Calculated properties

Q: What does DFT (r2SCAN) give for LaZr₂Pt₂ (I4/mmm)?
A: The bulk modulus is 117 GPa.

Q: What does r2SCAN+rVV10 give for Y8SeS3 (R-3m)?
A: The bulk modulus is 64 GPa.